* anti-rutile dititanium nitride, (210) facet: DFT-r2SCAN work function 3.92 eV
* SiOS (I4₁/a, no. 88): DFT-r2SCAN calculated least direct gap 5.16 eV
* DyMgB₄ (Cmmm, no. 65), (111) facet: DFT-r2SCAN surface energy 2.16 J/m²
* Sr₂ZrTi(BO₃)₄ (P1̄, no. 2): DFT-r2SCAN shear modulus 50 GPa, Young's modulus 132 GPa
* MgGa₂N₂ (P3m1, no. 156): HSE06 with spin-orbit coupling where it matters, at 300 K density-of-states mass of the holes in HSE06 6.64 mₑ
* SiP₃H (R3, no. 146): DFT-r2SCAN (remark: without LO-TO splitting) highest zone-center phonon 2226 cm⁻¹
* NiIrSi (F4̄3m, no. 216), (111) facet, NM calculation: DFT-r2SCAN surface energy 2.08 J/m²
* ordered Mg₀.₂₅Zn₀.₇₅Se (I4̄2m, no. 121): DFT-HSE06 calculated least direct gap 2.74 eV
* NaYMg₂Cd₄Te₈ (P3̄m1, no. 164): r2SCAN+rVV10 shear modulus 14 GPa, Young's modulus 37 GPa
* HgPt₃S₄ (P2₁/c, no. 14), carriers: electrons: HSE06 with spin-orbit coupling where it matters, over all directions electron effective mass 0.67 electron masses
* Rh2O3 (R-3c), temperature: 300, grain: 20: DFT-r2SCAN lattice thermal conductivity in its best direction at 300 K by the Boltzmann equation in r2SCAN 67.17 W/(m K), mean lattice thermal conductivity with one isotope of each element at 300 K by the Boltzmann equation in r2SCAN 66.19 W/(m K), share of the heat-carrying phonons' scattering that is by four-phonon collisions at 300 K by the Boltzmann equation in r2SCAN 2.1 %, free path beyond which half of the heat is carried at 300 K by the Boltzmann equation in r2SCAN 167.9 nm, lattice thermal conductivity along a at 300 K by the Boltzmann equation in r2SCAN 65.63 W/(m K), lattice thermal conductivity along b at 300 K by the Boltzmann equation in r2SCAN 65.63 W/(m K)
* HfCu (Cm, no. 8): DFT-r2SCAN magnetic moment 0.00 μB per atom
* ScSiTe3 (R-3), temperature: 900, bands: hse06: Boltzmann transport at a constant relaxation time (r2SCAN's bands fitted to HSE06's, with spin-orbit coupling) Seebeck coefficient without doping at 900 K 93 μV/K
* BaCaGa₄ (P6/mmm, no. 191), spin-orbit: if heavy: r2SCAN with the coupling to phonons Sommerfeld coefficient γ in r2SCAN, with any correction for spin-orbit coupling 9.60 mJ/(mol K²)
* half-Heusler HfCoBi, gap: G0W0, wavelength: 365, period: 100, width: 30, height: 150: Meep, on r2SCAN with the gap of G0W0 from r2SCAN wire-grid extinction ratio at 365 nm 49.3 dB, wire-grid transmittance at 365 nm 58 %
* Ca₃CdO (Pm3̄m, no. 221): DFT-PBEsol volume 22.5 Å³ per atom